DFT-PBEsol run on L12 PuAl₃ (remark: doubtful: the result may have an error that comes from the set-up or the analysis) finished: maximum spin magnetic moment on a single atom = 4.831 μ_B
PBEsol+SOC run on LiPrS₂ (R3̄m, #166) finished: maximum spin magnetic moment on a single atom = 1.845 μ_B, highest atom-resolved orbital moment m_L in absolute value = 1.799 μ_B
LAK run on RaMnWO₆ (P312, #149), external pressure of 6 GPa finished: maximum spin magnetic moment on a single atom = 2.864 μ_B
DFT-r2SCAN run on Cs₃CrO₈ (I4̄2m, #121) finished: maximum spin magnetic moment on a single atom = 1.316 μ_B, median of the optical transition energies = 9.409 eV
HSE12 run on CrSeBr (C2/m, #12), uud spin arrangement finished: maximum spin magnetic moment on a single atom = 3.068 μ_B, ΔE relative to the FM-initialised state = 72.96 meV per Cr atom
r²SCAN+D3(BJ) run on Cu₃Nb₂S₈ (P3̄m1, #164) finished: maximum spin magnetic moment on a single atom = 0.340 μ_B
MGGAC run on LiNbO3-type TiNiO₃ (remark: not the ground state) finished: maximum spin magnetic moment on a single atom = 1.692 μ_B [observed: TiNiO3 (trigonal, R-3): ordered moment = 2.2 μB (for Ni, 4.2 K)]
LDA+U run on C₁₄H₈Fe₂N₆O₄S₄ (P1̄, #2), external pressure of 6 GPa finished: maximum spin magnetic moment on a single atom = 3.003 μ_B
DFT-PBEsol run on VGaF3 (Pm-3m), -1% biaxial strain in the (001) plane finished: maximum spin magnetic moment on a single atom = 2.214 μ_B, elastic strain energy = 1.616 meV/atom, mean in-plane stress (negative in compression) = -1.969 GPa
DFT-r2SCAN run on Ti₂Hf₂O₇ (C2/m, #12) finished: maximum spin magnetic moment on a single atom = 0.899 μ_B, median of the optical transition energies = 7.627 eV
PBEsol+U run on Cu₂MnSiSSe₃ (Cm, #8) finished: maximum spin magnetic moment on a single atom = 4.529 μ_B
DFT (LDA) run on RhCo3Ni2Ga6 (I4/mmm), on the lattice of RhCo3Ni2Al6 (remark: doubtful) finished: maximum spin magnetic moment on a single atom = 0.001 μ_B